DFT results

crystal  space group  method  remark  result
SrCu2SiS4  I-42m  PBEsol+D3(BJ)  without LO-TO splitting  highest optical phonon frequency at Γ 540 cm⁻¹
CaYRh2  Cmmm  r2SCAN  -  theoretical E_g 0.00 eV